* wurtzite boron phosphide(11-20) surface in P6_3mc, 4.7 Å slab: RPBE electron affinity 5.48 eV